{"compound": "HfZrO4(010) surface", "space_group": "No. 7", "system": "t_film = 5.0 Å", "method": "HSE06@PBE", "VBM depth below vacuum [eV]": 8.36}
{"compound": "Pb5S3Se2(11-20) surface", "space_group": "No. 166", "system": "t_film = 4.2 Å", "method": "LDA", "CBM depth below vacuum [eV]": 3.52}
{"compound": "PbPTe3", "space_group": "No. 148", "system": "atomically thin sheet, layer count 2", "method": "rev-vdW-DF2", "calculated min. direct gap [eV]": 0.924}
{"compound": "In2TeSe", "space_group": "No. 8", "system": "atomically thin sheet, layer count 2", "method": "PBE+D3(BJ)", "remark": "doubtful", "CBM depth below vacuum [eV]": 4.26}